DFT results

Formula  Space group  System  Theory  Remark  Result
Nb2TiN3  #187  neutral Nb vacancy defect (VNb) (site 3 of 3), calculated in a cell of 48 atoms  DFT (r2SCAN)  -  avg. 1NN radial relaxation around the defect (+ outward, − inward) 0.056 angstrom; maximum atomic displacement in the host lattice 0.100 angstrom
Cu2NiSc3 (010)  #65  d_slab = 20.2 Å  hybrid DFT (HSE06)  doubtful: it includes the strain energy of another functional's geometry  E_surf 1.38 J m⁻²